Task: estimate the PBE0-D3(BJ)//ωB97X-D3(BJ) result for the reaction of SiF4 with CH3CH2OH to form SiF3OCH2CH3 and HF in the gas phase (remark: the same calculation in ωB97M-V missed its lab check on activation energies).
Answer: activation enthalpy at 298 K relative to the separated reactants on the singlet surface 66.2 kJ mol⁻¹

Task: estimate the ωB97M-V//ωB97X-D3(BJ) result for the reaction of MoI4 with HCl to form MoClI3 and HI in the gas phase (remark: this method missed its lab check on activation energies; part of the path wasn't followed, so the barrier may be higher).
Answer: activation enthalpy at 298 K relative to the separated reactants on the triplet surface 46.0 kJ mol⁻¹

Q: What does ωB97M-V//ωB97X-D3(BJ) give for the gas-phase protolysis Sn(CH3)2(NH2)2 + NH3 → Sn(CH3)(NH2)3 + CH4 (remark: this method missed its lab check on activation energies)?
A: The activation enthalpy at 298 K relative to the separated reactants on the singlet surface is 154.9 kJ mol⁻¹.

Task: estimate the PBE0-D3(BJ)//ωB97X-D3(BJ) result for the gas-phase ligand exchange Ti(CH3)Cl3 + Al(N(CH3)2)3 → Ti(N(CH3)2)Cl3 + Al(N(CH3)2)2(CH3) (remark: not checked against measurements).
Answer: activation enthalpy at 298 K relative to the separated reactants on the singlet surface -18.4 kJ mol⁻¹

Task: estimate the PW6B95-D3(BJ)//ωB97X-D3(BJ) result for the gas-phase reaction CoCp2 + C6H5OH → Co(OC6H5)Cp + CpH (second reactant: a molecular model of a phenolic hydroxyl; surface modeled: an oxidised carbon mask, or a resist) (remark: not checked against measurements; part of the path wasn't followed, so the barrier may be higher).
Answer: enthalpy of the doublet transition state relative to the separated reactants at 298 K 94.6 kJ mol⁻¹

Q: What does PW6B95-D3(BJ)//ωB97X-D3(BJ) give for the reaction of WBr3Cl2 with HCl to form WBr2Cl3 and HBr in the gas phase (remark: the same calculation in ωB97M-V missed its lab check on activation energies; strong spin-orbit coupling is left out)?
A: The enthalpy of the doublet transition state relative to the separated reactants at 298 K is 6.9 kJ mol⁻¹.

Q: What does PBE0-D3(BJ)//ωB97X-D3(BJ) give for the gas-phase protolysis MoH2Cp2 + HBr → MoHCp2Br + H2 (remark: the same calculation in ωB97M-V missed its lab check on activation energies)?
A: The activation enthalpy at 298 K relative to the separated reactants on the singlet surface is 80.0 kJ mol⁻¹.

Q: What does r2SCAN-D4//ωB97X-D3(BJ) give for the gas-phase ligand exchange MoO2(CH3)Br + Al(CH3)3 → MoO2(CH3)2 + Al(CH3)2Br (remark: not checked against measurements; the saddle lies below the separated products; a lower saddle may exist)?
A: The activation enthalpy at 298 K relative to the separated reactants on the singlet surface is -40.9 kJ mol⁻¹.